{"compound": "Ga2Fe2S5", "system": "two-dimensional structure", "method": "TM", "remark": "doubtful: the cells may be in different spin or electronic states, so their differences needn't come from the stated change", "D(E) averaged from about 0.4 eV below to about 0.4 eV above EF [states/eV per atom]": 0.239}